bond-order (force field) run on wurtzite CdSe (P63mc), +4.5% shear strain between [0001] and [11-20] finished: total energy per atom referenced to zero strain = 3.162 meV/atom, shearing stress = 0.845 GPa